Q: What does HSE06 give for Pd₅SnAs₂ (space group Immm)?
A: The volume is 16.8 A^3/atom.